Task: estimate the PBE result for the (11-20) surface plane of NiCuAl3 in P3m1 (6.1 Å film).
Answer: calculated E_gap 0.00 eV